Calculated properties

evGW0@PBEsol gives Ge1 Hf1 N2 O1 (Cc, monoclinic) (-0.5% biaxial strain in the (001) plane) a calculated band gap E_g of 5.03 eV.